First-principles data

When trigonal ordered Sn0.5Ge0.5O2 (P-3m1) is calculated with r2SCAN+rVV10, the cell volume per atom is 12.0 Å3/atom.
We ran PET-MAD-S 1.6 (machine-learned potential) on tetragonal ordered AgGa1.5Al1.5 (P-4m2) and found that its c44 is 6.99 GPa, its Hill-averaged Poisson ratio is 0.429, its polycrystalline longitudinal sound velocity is 3.942 km/s, its S-wave velocity of the polycrystalline material is 1.390 km/s and its Θ_D (elastic) is 184.6 K.
We ran rev-vdW-DF2 on hexagonal SbBN2 (P-6m2) and found that its mean density of states in a window of roughly ±0.2 eV centred on E_F is 0.484 states/eV per atom and its mean Fermi speed is 5.338 10⁵ m/s.
When a sheet of WSnS2Se2 is calculated with PBEsol, the mean density of states in a window of roughly ±0.2 eV centred on E_F is 0.258 states/eV per atom.
We ran GFN1-xTB (tight binding) on trigonal ordered Ge0.625Si0.375 (P3m1) (uniaxially strained by +3.6% along [1-100], zero transverse strain) (remark: without LO-TO splitting) and found that its maximum zone-center phonon frequency (no LO-TO splitting) is 396 cm⁻¹.
We ran PET-OMat-S (machine-learned potential) on Ag2CuAl9 (P4/mmm) and found that its compression modulus is 78 GPa.
When monoclinic TaInSe4 (P2/m) is calculated with PBEsol (remark: doubtful: it includes the strain energy of another functional's geometry), the formation energy from the elements is -0.53 eV atom⁻¹.
When orthorhombic ordered Si0.5Ge0.5 (Pmma) is calculated with GW (G0W0 from PBE), the theoretical lowest direct bandgap is 1.061 eV.
When WCrO6 (Cmm2) is calculated with PBEsol (remark: doubtful), the directionally averaged hole effective mass (harmonic mean) is 1.796 mₑ.
We ran PET-OMAD-S+D3(BJ) (machine-learned potential) on Cs2Te (Fdd2) and found that its formation energy from the elements is -1.00 eV atom⁻¹. Experimentally, Cs2Te (Pnma) has a formation enthalpy of -361.42 kJ/mol (solution calorimetry).
We ran PET-OMAD-S (machine-learned potential) on a freestanding sheet of gallium mononitride (remark: without LO-TO splitting) and found that its maximum zone-center phonon frequency (no LO-TO splitting) is 726 cm⁻¹.
We ran PBE on orthorhombic ordered Zr0.5Ti4.5Ge3 (Amm2) ((010) in-plane biaxial strain of +1.6%) and found that its mean density of states in a window of roughly ±0.4 eV centred on E_F is 0.793 states/eV per atom, its strain energy is 6.317 meV atom⁻¹ and its average in-plane stress (tensile positive) is 3.645 GPa.
We ran revTPSS on tetragonal ordered Mg0.5Cd0.25Zn0.25O (P4/mmm) (remark: doubtful: it includes the strain energy of another functional's geometry) and found that its formation energy from the elements is -1.88 eV atom⁻¹.
We ran MACE-MPA-0 (machine-learned potential) on orthorhombic TiSnBa2O6 (Pmm2) and found that its formation energy from the elements is -2.77 eV atom⁻¹.
When NaTl (Fd-3m) is calculated with r2SCAN+SOC, the mean density of states in a window of roughly ±0.2 eV centred on E_F is 0.158 states/eV per atom and the mean Fermi speed is 4.704 10⁵ m/s.
We ran PBE on tetragonal Os2HfMgC4 (P4mm) (remark: doubtful) and found that its avg. 1NN shell distance (Hf site) is 2.089 Å.
We ran r2SCAN on orthorhombic ordered W0.5Mo0.5 (Cmmm) and found that its mean density of states in a window of roughly ±0.2 eV centred on E_F is 0.477 states/eV per atom, its mean Fermi speed is 8.166 10⁵ m/s, its shear modulus (VRH average) is 141.9 GPa, its Young's modulus (Voigt–Reuss–Hill average) is 368.1 GPa, its Hill-averaged Poisson ratio is 0.297 and its polycrystalline longitudinal sound velocity is 5.769 km/s.
When cubic ZnAgMgGe (F-43m) is calculated with PBEsol, the cell volume per atom is 17.3 Å3/atom.
When tetragonal NbZrSrKO6 (P42/mmc) is calculated with r2SCAN, the cell volume per atom is 13.6 Å3/atom.
We ran PBEsol on rhombohedral GaBi2ScO6 (R-3) (cell parameters taken from ScBi2AlO6) and found that its mean nearest-neighbour (NN) spacing is 2.054 Å and its Ga-site bond length averaged over the 6 nearest neighbours is 1.962 Å.
When tetragonal ordered In0.5Ga0.5N (P4/mmm) is calculated with PBE, the compression modulus is 169 GPa.
When ScGa2AlO6 (R3) is calculated with PBE, the formation energy from the elements is -2.51 eV atom⁻¹.
When trigonal ordered In0.5Ga0.25Al0.25N (P3m1) is calculated with GFN1-xTB (tight binding), the cell volume per atom is 15.0 Å3/atom.
We ran LDA on monoclinic GaScSi2O7 (C2) (cell parameters taken from ScInSi2O7) and found that its electron effective mass m* is 0.57 mₑ.